DFT results

* BBr6Y4 (C2/c): r2SCAN+rVV10 4d-projected local density of states at the Fermi level per eV per yttrium atom 0.74, 2p-projected local density of states at the Fermi level per eV per boron atom 0.044, 4p-projected local density of states at the Fermi level per eV per bromine atom 0.031
* CdSb4Sn2Zn (I-4): HSE06 + spin-orbit coupling VB effective density of states at 300 K 5.7e+18 cm^-3